Calculated properties

## adsorbate-free (100) surface of Si0.5Ge0.5 with p(2×2)-ordered tilted dimers, surface Ge atom (bonded to 3 Si, and to Hf of the adsorbate; 0.2 Å below the adsorbate-free surface's top heavy atom) beside reacted HfCp(NMe2)3 (split into C9H17HfN2 (on Ge) and C2H6N (on Si)), coverage = 0.82/nm2
r2SCAN ΔSCF on r2SCAN+rVV10 geometries results
remark: its lab check passed, but had no case like this; one random arrangement of the alloy; a 3p hole stands in for the 3d one; other products may be lower
Ge 3d5/2 BE (vs. E_vac of the adsorbate-free surface, one-point calibration to experiment): 33.52 eV
XPS chemical shift of Ge 3d5/2 from the substrate component: -0.40 eV
Ge 3d5/2 BE shift from the substrate line (initial-state part only): -0.41 eV
Ge 3d5/2 XPS shift due to final-state effects, measured from the substrate's own peak: 0.01 eV

## p(2×2) asymmetric-dimer reconstruction of clean Ge(100), surface Ge atom (bonded to 3 Ge, and to Co of the adsorbate; 0.5 Å below the adsorbate-free surface's top heavy atom) beside intact adsorbed dicobalt hexacarbonyl tert-butylacetylene, coverage = 0.78/nm2
r2SCAN ΔSCF on r2SCAN+rVV10 geometries results
remark: its lab check passed, but had no case like this; partly dissociated, with a bond stretched by over 18%; a 3p hole stands in for the 3d one
Ge 3d5/2 BE (vs. E_vac of the adsorbate-free surface, one-point calibration to experiment): 33.80 eV
XPS chemical shift of Ge 3d5/2 from the substrate component: 0.00 eV
Ge 3d5/2 BE shift from the substrate line (initial-state part only): 0.05 eV
Ge 3d5/2 XPS shift due to final-state effects, measured from the substrate's own peak: -0.05 eV